Simulation summary

DFT (LDA) gives tetragonal sodium tetrathioantimonate(001) surface in P-42₁c (10.8 Å thin film) (remark: doubtful: it includes the strain energy of another functional's geometry) an E_surf of 0.42 J/m2. DFT-PBEsol predicts that NZr₄(110) surface in Cmce (11.1 Å thin film) has an electronic density of states near the Fermi level (within about 0.2 eV) of 0.972 states/eV per atom. r2SCAN+rVV10 predicts that Cd-site Au (Au(Cd)) in CdGe₂O₅ in P-1 (site fraction 1/4) (remark: doubtful: it includes the strain energy of another functional's geometry) has an energy of substitution of 4.12 eV. DFT-PBEsol gives a (110) film of Cu₈Sb (thickness ≈ 11 Å, Mn substituted for the outermost Cu) an electronic density of states near the Fermi level (within about 0.2 eV) of 0.687 states/eV per atom, a spin polarization ratio near the Fermi energy of -25.24 % and a largest local magnetic moment (spin contribution) of 3.524 μ_B. hybrid DFT (HSE06) gives LaNi₂O₅Y in Pm a mean La–neighbor distance (8 nearest neighbors) of 2.495 Å and a mean Y–neighbor distance (8 nearest neighbors) of 2.436 Å. DFT (r2SCAN) predicts that C₄MoTiZr₂ in P-1 has an electronic density of states near the Fermi level (within about 0.4 eV) of 0.324 states/eV per atom. optB88-vdW gives Si substituting for Ti in cubic SrTiO3 in Pm-3m (1 in 8) a theoretical widest band gap in the vicinity of the Fermi level of 1.757 eV and a theoretical ε(lowest unoccupied) − ε(highest occupied) of 1.757 eV. Experimentally, undoped SrTiO3 (Pm-3m) has a band gap of 3.2 eV (bulk). DFT (r2SCAN) gives CoCuSn₂(10-10) surface in P-3m1 (3.4 Å thin film) a vacuum work function of 4.54 eV. MACE-MPA-0 (machine-learned potential) gives neutral antisite Sn on the Ge sublattice (Sn(Ge)) (next to 4 Sn) in Ge₃Si₇Sn₄ in P1 (28 atoms per supercell, pure elements as reference) a defect formation energy of 0.24 eV. DFT-PBEsol gives a neutral vacant Br site (Va(Br)) (12-fold site) in layered antiperovskite Br₃Li₇O₂ (24 atoms per supercell, pure elements as reference) a defect formation energy of 4.02 eV. DFT (r2SCAN) gives Nb₆PtV(100) surface in I4/mmm (4.6 Å thin film) an average nearest-neighbor distance ⟨d_NN⟩ of 2.605 Å, a film thickness (nucleus to nucleus) of 2.180 Å and a minimum nearest-neighbour distance of 2.487 Å. WC gives AuRbS₂Se(110) surface in C2/c (10.9 Å thin film) a theoretical band gap E_g of 1.64 eV.